ScHfN2 (space group P63/mmc); r2SCAN; electronic DOS in a window of about ±0.2 eV centered on the Fermi energy: 0.278 states/eV per atom